DFT results

According to PBE, Zn$_4$SnGeSi$_2$N$_8$ (No. 1) has an energy of mixing from Zn2GeSiN4 and Zn2SnSiN4 in the Pc structure of 9.091 meV/atom.